Simulation summary

the second intermediate in the aqueous cleavage of the Si-O bond of Si(OH)2F-OSi(OH)3 (a cluster model of SiO2) by acid hydrolysis with H3O⁺, 2 further explicit waters, etchant at 1 mol/L, associative path; at this point: adduct by ωB97M-V/SMD//B3LYP-D4 → Si(central)–O(leaving) Wiberg index 0.41, net atomic charge of the silicon centre from intrinsic atomic orbitals 1.96 e, IAO charge q(O) of the leaving atom -0.87 e
wurtzite ZnO, (S_O + Li_Zn) complex, charge 0, spin 1/2, about Cs symmetry, nucleus: Zn with 3 O at 1.93 to 1.95 Å and 1 S at 2.30 Å, 2.3 Å from the atom with the most spin by HSE06 (remark: this charge is never the stable one) → ⁶⁷Zn quadrupolar coupling constant CQ 21.6 MHz, quadrupole asymmetry parameter 0.30, Voronoi atomic spin population ρ 0.016 electrons, atomic s spin population ρs (PAW sphere) -0.003 electrons, atomic d spin population ρd (PAW sphere) 0.014 electrons
HfO2(001) (monoclinic, hydroxylated, bridging OH at 7.6 nm⁻²), surface O atom (bonded to H and 2 Hf; accepting an H bond from O, donating an H bond to O; 0.2 Å below the adsorbate-free surface's top heavy atom) beside reacted HCOOH (split into CHO2 (on Hf) and H (on O)), θ = 0.95 nm⁻² by r²SCAN+rVV10 (remark: other products may be lower) → bond length d(O-H) 1.01 Å, shortest O–Hf bond length 2.12 Å, maximum O–Hf bond length 2.13 Å, H···acceptor distance of the hydrogen bond accepted from O 1.80 Å, H···O distance as donor D in D–H···O 1.59 Å
interstitially incorporated Rh in amorphous La2O3, charge state q = 0, arithmetic mean over cells by r²SCAN (remark: a learned potential made the glass) → Q_Bader(Rh) at the saddle point of the migration path 0.01 e, total magnetisation at the diffusion saddle point 1 μB, d_min(Rh–X), X = any atom, migration saddle point 2.06 Å, strain energy of the amorphous host at the migration saddle point 0.67 eV